Within HSE, As migration by the interstitial mechanism in 4H-SiC (space group P63mc) (path: the lowest for long-range travel within one plane, charge +1) (remark: a change of spin could lower the barrier; not checked against measurements) is found to have a migration energy barrier of 3.09 eV.

Within r2SCAN + defect scattering theory, off-center P_Nb in niobium disilicide (NbSi2) (space group P6222) (remark: not checked against measurements) is found to have an isotropic average of the dilute-limit defect resistivity per at.% of 65.8 μΩ cm per at.%, a dilute-limit defect resistivity per at.% for current along a of 84.2 μΩ cm per at.% and a residual resistivity increase per at.% of defects along [001], dilute limit of 28.9 μΩ cm per at.%.

The reaction Si(OH)(OtBu)3 → Si(OtBu)3* + OH* (Si(OH)(OtBu)3 = tris(tert-butoxy)(hydroxy)silane) on bare Ru(0001) (1.01 nm² cell, gas at 10 Pa) was studied in transition-state theory on rev-vdW-DF2//r2SCAN+rVV10 (remark: this method missed its lab check on sticking probabilities; a lower path may exist; crowded by its periodic images; the product can fall back, so it assumes a further step that takes 1 s; with estimated vibrations), where its log10 of the net rate per site in s⁻¹ at 150 °C, for this reaction in the absence of competing ones equals 0.2, its log10 of the net rate per site in s⁻¹ at 250 °C, for this reaction in the absence of competing ones equals -0.8, its log10 of the net rate per site in s⁻¹ at 350 °C, for this reaction in the absence of competing ones equals -3.2 and its log10 of the net rate per site in s⁻¹ at 450 °C, for this reaction in the absence of competing ones equals -4.9.

Within HSE06 on r2SCAN geometries, Li_i in amorphous In2O3 (q = +1 e, averaged over the simulation cells) (remark: not checked against measurements; a learned potential made the glass) is found to have a migration energy barrier to a distance of 10 Å, referenced to the lowest site of 1.40 eV.

Within PBE0-D3(BJ), the gas-phase reaction CH3CCC(CH3)O → CH3C(O)CCCH2 + H (remark: not checked against measurements) is found to have a heat of reaction, ΔH, at 298 K of 356.1 kJ mol⁻¹ and a ΔS_rxn (298 K, 1 bar) of 113 J/(mol K).

the elementary step CCHCHCO* + * → CHCHC* + CO* on Rh(111) was studied in harmonic transition-state theory on r2SCAN+rVV10//rev-vdW-DF2 (remark: the same calculation in rev-vdW-DF2 missed its lab check on barriers; the slab's lower magnetic state isn't used), where its lg(k_fwd/s⁻¹) at 200 °C equals 4.3, its lg(k_fwd/s⁻¹) at 300 °C equals 6.0, its lg(k_fwd/s⁻¹) at 400 °C equals 7.2 and its log10 kb (s⁻¹ per site, unit coverages) at 300 °C equals 0.6.

MoF6* + SiH3* → MoF5* + SiH3F* on tetragonal MoSi2(112) (Si termination) was studied in rev-vdW-DF2 (remark: this method puts whole depositions too far uphill), where its ΔE_rxn (species adsorbed separately) equals -0.08 eV.

a free-standing (211) film of 5 cation layers cut from antipolar orthorhombic (Pbca) HfO2 (indexed on a 10.0 × 5.2 × 5.0 Å cell, bare) was studied in r2SCAN+rVV10 (remark: not checked against measurements), where its layer-averaged bond length for cation layer 1 (layer 1 outermost, both faces averaged) equals 2.110 Å, its layer-averaged bond length for cation layer 2 (layer 1 outermost, both faces averaged) equals 2.131 Å and its layer-averaged bond length for cation layer 3 (layer 1 outermost, both faces averaged) equals 2.132 Å.